Simulation summary

KYbW2O8 in C2/c
functional: DFT (r2SCAN)
electron DOS effective mass: 15 m_0
N_C (300 K): 1.5e+21 per cm³
gap to the next-higher conduction band in the same spin channel: 0.00 eV
exchange splitting between the conduction band minima of the two spin channels: 2.84 eV
effective mass of a hole (m*_h): 7.8 m_0
m_h* (DOS): 5.1 m_0